DFT results

## amorphous mixed oxide of indium, gallium and zinc in the atomic proportions 3:2:1, O atom (bonded to 4 In at 2.14 to 2.33 Å), sample 7, generated by quenching, no defect introduced
r2SCAN with semicore states results
remark: such values missed their lab check; a learned potential made the glass
¹⁷O C_Q: 2.13 MHz

## wurtzite ZnO with 4.17% Li on the cation sublattice compensated by V_O on 2.08% of O sites, zero pressure, one Zn46Li2O47 SQS, single-domain state
HSE06 results
remark: the same calculation in r2SCAN+rVV10 missed its lab check
piezoelectric strain constant d33: 10.6 pm/V
piezoelectric strain constant d31: -5.1 pm/V
piezoelectric strain constant d15: -10.4 pm/V
d33,f with in-plane substrate clamping, along c: 5.67 pm/V

## α-Ga2O3 (R-3c) with Ti on 1.56% of the Ga sites (6.5×10²⁰ cm⁻³), periodic array of neutral dopants, at the undoped r2SCAN lattice, site symmetry 1, no spin-orbit coupling
LAK on r2SCAN geometries results
remark: not checked against measurements; another form is close in energy, and other methods may prefer it
calculated mean energy of the in-gap dopant band (majority spin, VBM = 0): 3.83 eV
calculated lower edge of the majority-spin in-gap impurity band relative to the VBM: 3.82 eV
calculated upper edge of the majority-spin impurity band in the gap, measured from the valence band maximum: 3.83 eV
in-gap impurity band filling (majority spin): 100 %
weight of the majority-spin in-gap impurity states on the Ti site: 88 %
weight of the majority-spin in-gap impurity band on the neighbors of Ti: 6 %

## Eu-doped polar orthorhombic HfO2 (Pca2₁) with Eu on 18.8% of cation sites and charge-compensating vacancies on 4.69% of O sites, σ = 0, Hf26Eu6O61 SQS (one configuration), monodomain, direction 1 = longest axis, direction 3 = +P defined from the fluorite structure
r2SCAN results
remark: not checked against measurements; the polar phase is strongly distorted; a more distorted form of the stress-free polar phase is lower
elastic modulus C44: 61 GPa
elastic modulus C55: 54 GPa
elastic modulus C66: 69 GPa

## fluorinated (-111) surface of monoclinic ZrO2 with 18.0 F atoms per nm², ligand transfer F* + B(CH3)3 → CH3* + BF(CH3)2, which hands CH3 to a top Zr atom (originally bonded to 5 F and 3 O), 1.33 nm² surface cell
r2SCAN+rVV10 results
remark: the starting site has a lower form; the surface is metastable, as it has a lower form
zero-point energy contribution to the activation energy from the adsorbed state: 0.04 eV
ΔZPE‡ (separated reactants → TS): 0.07 eV
change in zero-point energy on adsorption, before reaction: 0.04 eV
zero-point correction to ΔEr, non-interacting reactants to non-interacting products: -0.01 eV

## amorphous In-Ga oxide (In:Ga = 3:1), Ga atom (bonded to 5 O; 2.40 Å from the defect) at an O vacancy holding two H (charge +2; as one H on metal and a hydroxyl; the missing O was bonded to 3 In and 1 Ga; nearest metals Ga at 2.0 Å, In at 2.1 Å, In at 2.2 Å, In at 2.4 Å and In at 3.6 Å)
LAK on r2SCAN geometries results
remark: such values missed their lab check; a learned potential made the glass
⁷¹Ga C_Q: 11.8 MHz

## α-aluminium oxide (space group R-3c), Y_Al–C_O complex, charge 0, spin 1, about C1 symmetry, nucleus: Al with 5 O at 1.85 to 2.03 Å and 1 C at 1.93 Å, 1.93 Å from the atom with the most spin
DD-PBE0 on HSE06 geometries results
²⁷Al nuclear quadrupole coupling constant (NQCC): -12.0 MHz
Voronoi atomic spin population ρ: 0.010 electrons

## CH3OH* → CH3O* + H* on Mo(110) precovered with 8.9 Cl/nm², surface cell area 1.12 nm²
r2SCAN+rVV10//rev-vdW-DF2 results
remark: not checked against measurements; the layer rearranges into a higher form than its reference, and a lower one may exist
reaction energy relative to isolated adsorbed species, without coadsorbate interactions: -1.07 eV